First-principles data

- Ti3Ga5 (space group Pmmm): HSE12 DOS within ~0.2 eV of EF 0.335 states/eV per atom
- Ti3MoSi2 (space group P-3m1): hybrid DFT (HSE06) DOS within ~0.2 eV of EF 0.497 states/eV per atom
- HfTiNS (space group P-3m1): DFT (PBEsol) DOS within ~0.2 eV of EF 0.397 states/eV per atom, GH 114.6 GPa, polycrystalline Young's modulus (Hill) 287.1 GPa, elastic stiffness c11 315.0 GPa, elastic stiffness c12 109.8 GPa, elastic stiffness c13 140.2 GPa
- Nb7Au (space group P4/mmm), under 16 GPa pressure: LDA (VWN) DOS within ~0.2 eV of EF 0.847 states/eV per atom
- CaScRh2 (space group P4/mmm): DFT-LDA (remark: doubtful) DOS within ~0.2 eV of EF 0.394 states/eV per atom, Fermi velocity averaged over the Fermi surface 6.371 10⁵ m/s
- TaNb2Rh3 (space group P4/mmm): hybrid DFT (HSE06) DOS within ~0.2 eV of EF 0.650 states/eV per atom
- MnNiGa (space group P6_3/mmc): hybrid DFT (HSE06) DOS within ~0.2 eV of EF 0.285 states/eV per atom, spin polarization near the Fermi level -20.84 %, largest single-site spin moment (m_max) 4.188 Bohr magnetons
- HfZn2Ge (space group P4/mmm): DFT (PBEsol) DOS within ~0.2 eV of EF 0.355 states/eV per atom, Fermi velocity averaged over the Fermi surface 7.305 10⁵ m/s, GH 60.05 GPa, polycrystalline Young's modulus (Hill) 153.7 GPa, elastic stiffness c11 202.9 GPa, elastic stiffness c12 87.58 GPa